When Ag1 Cs1(101) surface in I4₁md, No. 109 (terminated at a different atomic plane) is calculated with r2SCAN (remark: may be polar), the surface formation energy is 0.12 J/m2.

When the (001) surface of HgBeTe2 in P42/m is calculated with r²SCAN+rVV10, the surface formation energy is 0.34 J/m2.

We ran r²SCAN+rVV10 on ScB3S6 in Pa-3 and found that its V/N is 16.2 Å³ per atom.

We ran a learned potential, quasi-harmonic to first order, on a structure that the potential relaxed and DFT didn't on Ag2 Sn1 Te3 in Immm, No. 71 and found that its mean linear thermal expansivity at room temperature calculated with a machine-learned force field (MLFF) is 22.1 10⁻⁶/K, its thermodynamic Grüneisen parameter at room temperature computed with a machine-learned interatomic potential is 2.61, its constant-volume temperature derivative of pressure at room temperature from a machine-learned force field is 4.12 MPa/K, its αa(300 K) from a machine-learned interatomic potential is 21.0 10⁻⁶/K, its linear thermal expansion coefficient along the b axis at room temperature from a machine-learned potential is 21.3 10⁻⁶/K and its αc (300 K, MLIP) is 24.1 10⁻⁶/K.

We ran r²SCAN+U+rVV10 on Cr1 F7 Mo1 in C2, No. 5 and found that its V/N is 12.3 Å³ per atom.

We ran derived from evGW0 from r²SCAN and from G0W0 from r²SCAN on Hf2 N2 S1 in Immm, No. 71 and found that its quasiparticle gap opening in evGW₀ relative to one-shot G₀W₀ is 0.12 eV.

When MgZnBeO3 in Cmc21 is calculated with r2SCAN, the formation enthalpy is -2.47 eV atom⁻¹.

When O6 Ru2 Si1 in Pnma, No. 62 is calculated with r2SCAN, the net spin moment is 0.00 Bohr magnetons per atom.

We ran r2SCAN on Co2VSi in Fm-3m and found that its net spin moment is 0.75 Bohr magnetons per atom.

When NaScTe2 in P-3m1 is calculated with r2SCAN, the net spin moment is 0.00 Bohr magnetons per atom.

When B1 C3 S1 Si3(0001) surface in P3̄m1, No. 164 is calculated with r²SCAN+rVV10, the surface formation energy is 0.16 J/m2.

We ran r2SCAN on Al1 O3 Sr2 in Immm, No. 71 and found that its crystallographic density Dx is 4.77 g/cm3, its energy above the convex hull of competing phases is 176 meV per atom, its cohesive energy (E_coh) is 5.41 eV atom⁻¹ and its Fermi-level density of states is 0.08 per eV per atom.

When C1 Fe2 Si1 Y1 in Cmcm, No. 63 (u: 7.9, j: 0.97, double counting: fixed, bands: r2scan, kelvin: 600) is calculated with r²SCAN+DMFT at 600 K with U = 7.9 eV, J = 0.97 eV and a fixed double counting, the magnetic-ion share of the DMFT DOS at the gap edge where that share is smaller (0 if gapless or if a wide band sets the gap) is 0.00 %.

When cubic beryllium nitride is calculated with r2SCAN, the formation enthalpy is -1.22 eV atom⁻¹. Experiment gives Be3N2 (Ia-3) a formation enthalpy of -134.5 kcal/mol, or -1.166 eV/atom (298 K).

We ran r2SCAN on Pd13Cu19 in Fm-3m and found that its bulk modulus B is 172 GPa.

We ran HSE06 on MnS in R-3m and found that its calculated direct band gap is 3.18 eV.

When Cu2 Hg2 Se5 Si1 in C2, No. 5 is calculated with r²SCAN+rVV10, the crystallographic density Dx is 6.72 g/cm3, the energy above the convex hull of competing phases is 33 meV per atom and the cohesive energy (E_coh) is 3.10 eV atom⁻¹.

When Fe₂(S₂)(SO₄)₂·22H₂O in P1̄, No. 2 is calculated with r²SCAN+rVV10, the V/N is 9.1 Å³ per atom.

We ran r²SCAN+rVV10 on Bi2 Te5 W1 in P1, No. 1 and found that its crystallographic density Dx is 8.04 g/cm3, its energy above the convex hull of competing phases is 38 meV per atom, its cohesive energy (E_coh) is 3.42 eV atom⁻¹ and its Fermi-level density of states is 0.08 per eV per atom.

When Mn2 N3 in P3̄m1, No. 164 is calculated with r2SCAN, the crystallographic density Dx is 4.33 g/cm3, the energy above the convex hull of competing phases is 508 meV per atom, the cohesive energy (E_coh) is 4.13 eV atom⁻¹ and the Fermi-level density of states is 0.45 per eV per atom.

We ran r²SCAN+U on Al1 Be3 O8 V2 in P2₁/m, No. 11 and found that its crystallographic density Dx is 3.95 g/cm3.

We ran PBEsol on B2 Co1 Ni4 Pd1 in Pmn2₁, No. 31 and found that its crystallographic density Dx is 9.08 g/cm3, its energy above the convex hull of competing phases is 65 meV per atom and its Fermi-level density of states is 0.90 per eV per atom.

When La1 Mg3 N3 in I4₁32, No. 214 is calculated with r2SCAN, the net spin moment is 0.00 Bohr magnetons per atom.

We ran r²SCAN+rVV10 on Mg1 Rh3 Sb4 in P6₃/mmc, No. 194 (ISPIN = 1) and found that its V/N is 20.5 Å³ per atom.

When Nb1 P1 Se1 Te3 in P4/nmm, No. 129 is calculated with r²SCAN+rVV10 (remark: the magnetic order is undecided), the site magnetic moment (max.) is 0.10 μB, the saturation magnetization is 0.01 T, the absolute spin polarisation at the Fermi level is 2 % and the energy advantage of parallel spin alignment over the best alternative arrangement is 1 meV per magnetic atom.

We ran r2SCAN on CsCr3H10 in C2/m and found that its V/N is 13.0 Å³ per atom.

We ran r²SCAN+U on SrLa2CoO6 in Cmcm and found that its net spin moment is 0.00 Bohr magnetons per atom.

When LiI in P63mc is calculated with r2SCAN, the bulk modulus B is 16 GPa. Experiment gives LiI (Fm-3m) a bulk modulus of 19.2 GPa.

When Ga3 Mo1 Zr1 in Pc, No. 7 is calculated with PBEsol, the V/N is 16.0 Å³ per atom.

When half-Heusler TiPdSb is calculated with r²SCAN+rVV10, the formation enthalpy is -0.56 eV atom⁻¹.

We ran r2SCAN on the (201) surface of Nb6NiAl in Pm-3 and found that its surface formation energy is 2.39 J/m2.

When Ti4B2N in R-3m is calculated with r2SCAN, the calculated energy band gap is 0.00 eV.